First-principles data

amorphous HfO2 with 6.7 OH per nm², (cyclopentadienyl)tris(dimethylamido)hafnium adsorbed on a full inhibitor layer of aniline (bound by aniline + OH* → C6H6N* + H2O; 4.2 per nm²), less one molecule per cell,, 1.19 nm² cell / r²SCAN+rVV10 (remark: not checked against measurements; one patch of a glass that a learned potential made) / energy of molecular adsorption, with negative values meaning bound: -0.81 eV
fluorinated rutile SnO2(110) surface (4.7 terminal and 4.7 bridging F per nm²) after adsorption of 3.1 HF per nm², removal of one surface atom as SnF4(g), cell area 1.29 nm² / RPBE//r²SCAN+rVV10 (remark: not checked against measurements; a rebuilt layer, which a real surface needn't reach; an upper bound; sensitive to the slab's thickness) / removal energy of the most easily removed site found, with surface species providing any ligands: 0.28 eV
electron-impact dissociative attachment of CFClI gas forming CFCl and I⁻ / CCSD(T)//ωB97X-D3(BJ) (remark: not checked against measurements) / 0 K thermochemical threshold energy: -1.79 eV
the reaction Co(CO)* → Co* + CO* on Si-terminated CoSi2(111) precovered with 2.7 Co per nm², 1.12 nm² cell / RPBE//rev-vdW-DF2 (remark: the program warned about an electronic state; only an estimate, as no saddle converged) / reverse activation energy relative to the separately adsorbed products: 1.32 eV
bond scission of adsorbed CF3C(O)O that gives CF2C(O)O* and F* on copper (111) / rev-vdW-DF2 (remark: this method missed its lab check) / forward activation barrier from the adsorbed reactant: 1.35 eV
gas-phase dissociative ionization e⁻ + NHMe → NMe⁺ (rearranged) + H + 2 e⁻, parent molecule: methylaminyl radical / B2GP-PLYP-D3(BJ)//ωB97X-D3(BJ) (remark: not checked against measurements) / 0 K thermochemical threshold energy: 11.12 eV
gas-phase reaction Cu(NEtMe) → CuH + MeN=CHMe / CCSD(T)//PBE0-D3(BJ) (remark: not checked against measurements) / enthalpy of activation at 298 K (one step): 126.8 kJ/mol
product adduct of the vapor-phase abstraction step TiF4 + SiCl3 → TiF3 + SiCl3F, doublet spin state / r²SCAN-D4//ωB97X-D3(BJ) (remark: not checked against measurements) / enthalpy relative to the separated reactants at 298 K: -64.0 kJ/mol